formula  symmetry  theory  ΔE_mix vs. R3m CsScS2 and R3m RbScS2 [meV per atom]
Cs1 Rb1 S4 Sc2  #6  GGA-PBEsol  4.587